First-principles data

crystal  space group  case  functional  remark  result
MgMnCr4Se8  F-43m  -  DFT-HSE06  -  magnetic moment per atom 1.21 μB/atom
Nb5In  P4/mmm  +1.2% biaxial strain in the (001) plane  PET-OMat-S (machine-learned potential)  -  elastic strain energy 3.540 meV atom⁻¹; direction-averaged in-plane stress σ_ip (positive for tension) 2.455 GPa
Rb2Li2SnO4  C2/m  -  RPA@r2SCAN  -  formation energy -1.90 eV atom⁻¹
Y3Ag2Ga  P4/mmm  -  DFT-r2SCAN  -  wavenumber of the lowest-lying optical phonon at the Brillouin zone centre (negative if imaginary) 66.22 1/cm
Ta6PtAg  Pm-3  -  DFT-PBEsol  -  formation energy -0.11 eV atom⁻¹
PtPdAgIn  Pmmm  -  DFT-r2SCAN  -  DOS near E_F (about ±0.2 eV) 0.207 states/eV per atom; average band velocity magnitude at E_F 6.366 10⁵ m/s
DyWO4  Cmmm  -  DFT-r2SCAN  -  formation energy -2.81 eV atom⁻¹
Na3Ag2AuF6  C2/m  +1.6% biaxial strain in the (001) plane  rev-vdW-DF2  -  atomic volume 16.0 Å3/atom
CuAlTe2  I-42d  +3% biaxial strain in the (100) plane  DFT-HSE06  -  wavenumber of the lowest-lying optical phonon at the Brillouin zone centre (negative if imaginary) 60.09 1/cm
TaNbVN3  Amm2  -  DFT-PBEsol  -  atomic volume 9.9 Å3/atom
CaSb2TiO6  R3  -  DFT-PBEsol  -  formation energy -2.19 eV atom⁻¹
stannite Cu2CdSiTe4  -  -  PBEsol+D3(BJ)  -  atomic volume 26.2 Å3/atom
HfTiCu4Al2  P-6m2  -  DFT-PBEsol  -  resistivity ρ at 300 K 26.5 μΩ-cm
alpha-MgCl2  -  +1.8% shear strain between [1-100] and [11-20]  HSE06+D3  without LO-TO splitting  highest phonon wavenumber at q = 0 (without LO–TO splitting) 353 1/cm
Ba3Hf2ZrO9  Cmmm  -  SevenNet-l3i5 (machine-learned potential)  -  B_0 155 GPa
K2PbSb2  Ibam  -  DFT-PBEsol  -  atomic volume 40.7 Å3/atom